Computed values

1. orthorhombic NiSi (Pmmn, no. 59), (010) surface, 16.4 Å thick layer: DFT-PBEsol surface energy γ 1.91 J/m²
2. trigonal Mg4S2SeTe (P3m1, no. 156), (11-20) surface, 8.4 Å thick layer: DFT-PBE (remark: doubtful: it includes the strain energy of another functional's geometry) surface energy γ 0.39 J/m²